DFT (r2SCAN) predicts that Cm3ReN6 (space group Cmc21) has a site moments (Re) of 0.04 μB.